An As-for-S substitution (site 1 of 3) in monoclinic Ba₂HfS₄ (P2₁/m, No. 11) (1 of 16 replaced) was studied in HISS, where its calculated gap between filled and empty levels equals 1.525 eV, its net spin moment of the cell equals 1 μB and its largest spin moment on one atom equals 0.454 μB. Within DFT (r2SCAN), a Li-for-Cd substitution in chalcopyrite cadmium tin diarsenide (1 of 8 replaced) is found to have a calculated gap between filled and empty levels of 0.000 eV. Within DFT (r2SCAN), Te substituting for Si in BaSi2 (P4332) (1 in 16) is found to have a calculated gap between filled and empty levels of 0.000 eV. Zr substituting for Mo in ZnMoO4 (P2/c) (1 in 4) was studied in DD-r²SCANH, where its calculated gap between filled and empty levels equals 0.000 eV. V substituting for Ti in Sr2TiO3F2 (P4/nmm) (25% V) was studied in r²SCAN+D3(BJ), where its calculated gap between filled and empty levels equals 0.725 eV. Within hybrid DFT (HSE06), a neutral O vacancy defect (site 4 of 4) in monoclinic LaNaNiO₆W (P2₁/m, No. 11) (40-atom host supercell) is found to have a calculated gap between filled and empty levels of 0.817 eV, a net spin moment of the cell of 6 μB and a largest spin moment on one atom of 1.740 μB. A C-for-Ga substitution in tetragonal Ga₂S₂Te (I4₁md, No. 109) (1 of 16 replaced) was studied in AM05, where its calculated gap between filled and empty levels equals 0.245 eV. Within DFT (LDA), a Ga-for-Si substitution in orthorhombic Ge₅SiSn₂ (Pmm2, No. 25) (1 of 4 replaced) is found to have a calculated gap between filled and empty levels of 0.000 eV. Within SCAN, neutral Mg on the Ru site in cubic AlMgNbRu (F4̄3m, No. 216) (32-atom host supercell) is found to have a calculated gap between filled and empty levels of 0.000 eV. Within r²SCAN+rVV10, a Pb-for-Sn substitution in rhombohedral BSc₃Sn (R3̄m, No. 166) (1 of 7 replaced) is found to have a calculated gap between filled and empty levels of 0.000 eV. Within hybrid DFT (HSE06), a Se-for-As substitution (site 1 of 3) in triclinic As₃In₆NP₂ (P1, No. 1) (1 of 12 replaced) is found to have a calculated gap between filled and empty levels of 0.000 eV. Within hybrid DFT (HSE06), a K-for-Sr substitution in tetragonal double perovskite strontium zinc tungstate (1 of 6 replaced) is found to have a calculated gap between filled and empty levels of 0.000 eV and a largest spin moment on one atom of 0.101 μB. Within r²SCAN0, a Ba-for-Cs substitution in tetragonal CsH₄KPd (I4̄m2, No. 119) (1 of 4 replaced) is found to have a calculated gap between filled and empty levels of 0.000 eV. A Bi-for-Te substitution in orthorhombic AsTeY (Pnma, No. 62) (1 of 8 replaced) was studied in DFT (r2SCAN), where its calculated gap between filled and empty levels equals 0.000 eV. A neutral Se vacancy defect (site 1 of 4) in monoclinic Pt₂S₂Se₄Sn (Cm, No. 8) (36-atom host supercell) was studied in HSEsol, where its calculated gap between filled and empty levels equals 0.696 eV. Within DFT (PBEsol), a S-for-As substitution (site 5 of 6) in triclinic As₆In₇Sb (P1, No. 1) (1 of 12 replaced) is found to have a calculated gap between filled and empty levels of 0.000 eV.